First-principles data

rev-vdW-DF2 on r²SCAN+rVV10 geometries run on Zr atom adsorbed on free-standing graphene containing a divacancy with 4 N-for-C substitutions around its edge (remark: not checked against measurements; leaving the opening costs more) finished: trans-sheet penetration energy barrier measured from the as-landed position = 1.39 eV
RPBE-D3(0) on r²SCAN+rVV10 geometries run on one Br atom on defective freestanding ML h-BN (single V_N), the relaxed defect's two sides differ, and one is called the upper (remark: r2SCAN+rVV10 missed the one such barrier measured; the atom probably desorbs more easily than it passes; assumes that the spin changes freely; partly strain, at r2SCAN+rVV10's lattice constant) finished: barrier to pass through the sheet from where it lands (from above) = 6.88 eV, barrier to pass through the sheet from where it lands (from below) = 6.88 eV
r²SCAN+rVV10 run on one Li atom on free-standing monolayer 1H-MoS2 with one S vacancy in the upper face, at 4% biaxial tension (remark: not checked against measurements; assumes that the spin changes freely) finished: out-of-plane diffusion barrier across the sheet from the top side, from the landing site = 3.38 eV, activation energy for passing through the sheet from below, starting from the landing site = 3.48 eV
HSE06+rVV10 on r²SCAN+rVV10 geometries run on single Ti adatom on a free-standing pristine GaSe monolayer (remark: not checked against measurements; a trap on the path costs more to leave; the highest hop lies on one face, not in the crossing; this method shows no barrier at that structure) finished: trans-sheet penetration energy barrier measured from the as-landed position = -0.01 eV
r²SCAN+rVV10 run on one palladium atom on an unsupported, defect-free hexagonal bilayer of SiO2 (remark: not checked against measurements; the atom falls into the opening, which then holds it; a hop in from further out wasn't calculated) finished: trans-sheet penetration energy barrier measured from the as-landed position = 0.00 eV
RPBE on r²SCAN+rVV10 geometries run on 1T-HfS2 monolayer, free-standing, with one top-side S point vacancy and one Pd atom (remark: not checked against measurements) finished: out-of-plane diffusion barrier across the sheet from the top side, from the landing site = 2.68 eV, activation energy for passing through the sheet from below, starting from the landing site = 1.30 eV
RPBE on r²SCAN+rVV10 geometries run on 1T-SnS2 monolayer, free-standing, with one top-side S point vacancy and one V atom (remark: not checked against measurements; a trap on the path costs more to leave; from below, a trap on the path costs more to leave; assumes that the spin changes freely) finished: out-of-plane diffusion barrier across the sheet from the top side, from the landing site = 1.11 eV, activation energy for passing through the sheet from below, starting from the landing site = 1.40 eV
r²SCAN+rVV10 run on one Li atom on free-standing monolayer 1T-PtSe2 with one Pt vacancy (remark: not checked against measurements; a trap on the path costs more to leave) finished: out-of-plane diffusion barrier across the sheet from the top side, from the landing site = 0.54 eV, activation energy for passing through the sheet from below, starting from the landing site = 0.88 eV
rev-vdW-DF2 on r²SCAN+rVV10 geometries run on single Na atom on free-standing graphene with a V_C monovacancy, 6% biaxial tensile strain (remark: not checked against measurements; the saddle is unconfirmed; assumes that the spin changes freely) finished: trans-sheet penetration energy barrier measured from the as-landed position = 3.22 eV
rev-vdW-DF2 on r²SCAN+rVV10 geometries run on Pd adatom on monolayer 1H-MoS2 (free-standing, one S vacancy in the upper face) under 2% biaxial tension (remark: not checked against measurements) finished: out-of-plane diffusion barrier across the sheet from the top side, from the landing site = 5.02 eV, activation energy for passing through the sheet from below, starting from the landing site = 3.12 eV
r²SCAN+rVV10 run on lone Fe atom on a substrate-free pristine 1T-SnS2 single layer (remark: not checked against measurements; assumes that the spin changes freely) finished: trans-sheet penetration energy barrier measured from the as-landed position = 2.15 eV
RPBE on r²SCAN+rVV10 geometries run on single Zn adatom on a free-standing pristine 1H-WS2 monolayer (remark: not checked against measurements) finished: trans-sheet penetration energy barrier measured from the as-landed position = 7.26 eV
rev-vdW-DF2 on r²SCAN+rVV10 geometries run on single Ga atom on unsupported single-vacancy (SV) graphene, one C removed and the 3 vacancy-edge atoms exchanged for N (remark: not checked against measurements; leaving the opening costs more) finished: trans-sheet penetration energy barrier measured from the as-landed position = 3.36 eV
RPBE on r²SCAN+rVV10 geometries run on 1H-WSe2 monolayer, free-standing, with one top-side Se point vacancy and one Ni atom (remark: not checked against measurements; the path crosses beside the opening) finished: out-of-plane diffusion barrier across the sheet from the top side, from the landing site = 3.13 eV, activation energy for passing through the sheet from below, starting from the landing site = 1.47 eV
rev-vdW-DF2 on r²SCAN+rVV10 geometries run on one Mo atom on free-standing pristine monolayer 1H-MoS2 (remark: not checked against measurements; the saddle is unconfirmed; a trap on the path costs more to leave; assumes that the spin changes freely) finished: trans-sheet penetration energy barrier measured from the as-landed position = 1.87 eV
HSE06+rVV10 on r²SCAN+rVV10 geometries run on lone V atom on a substrate-free pristine 1T-ZrS2 single layer (remark: not checked against measurements; assumes that the spin changes freely) finished: trans-sheet penetration energy barrier measured from the as-landed position = 2.67 eV
r²SCAN+rVV10 run on one Al adatom on free-standing monolayer 1H-MoS2 with a pore made by emptying the three S columns around one ring (remark: not checked against measurements; leaving the opening costs more) finished: trans-sheet penetration energy barrier measured from the as-landed position = 1.13 eV
HSE06+rVV10 on r²SCAN+rVV10 geometries run on single Rh adatom on a free-standing pristine InSe monolayer (remark: not checked against measurements; a trap on the path costs more to leave) finished: trans-sheet penetration energy barrier measured from the as-landed position = 0.38 eV
rev-vdW-DF2 on r²SCAN+rVV10 geometries run on one Ti atom on unsupported 1T-PtSe2 monolayer with one missing Pt atom (remark: not checked against measurements; may not be converged; the atom pulls one of the sheet's from its place; from below, a trap on the path costs more to leave) finished: out-of-plane diffusion barrier across the sheet from the top side, from the landing site = 4.72 eV, activation energy for passing through the sheet from below, starting from the landing site = 0.25 eV
r²SCAN+rVV10 run on single Cd adatom on a free-standing pristine 1H-WSe2 monolayer (remark: not checked against measurements) finished: trans-sheet penetration energy barrier measured from the as-landed position = 5.91 eV
RPBE on r²SCAN+rVV10 geometries run on one Sn atom on a free-standing 1H-WSe2 sheet with an O impurity on one Se site of the upper surface (remark: not checked against measurements; assumes that the spin changes freely) finished: out-of-plane diffusion barrier across the sheet from the top side, from the landing site = 5.23 eV, activation energy for passing through the sheet from below, starting from the landing site = 5.26 eV
r²SCAN+rVV10 run on single Ta adatom on a free-standing h-BN monolayer containing a divacancy (remark: not checked against measurements; leaving the opening costs more) finished: trans-sheet penetration energy barrier measured from the as-landed position = 0.92 eV
RPBE on rev-vdW-DF2 geometries run on single Au adatom on a free-standing pristine 1H-TaS2 monolayer (remark: not checked against measurements) finished: trans-sheet penetration energy barrier measured from the as-landed position = 3.43 eV
r²SCAN+rVV10 run on single Ir atom on freestanding h-BN monolayer with a 21.8° tilt grain boundary of pentagon-heptagon (5-7) pairs containing B-B bonds (remark: not checked against measurements) finished: out-of-plane diffusion barrier across the sheet from the top side, from the landing site = 2.80 eV, activation energy for passing through the sheet from below, starting from the landing site = 2.80 eV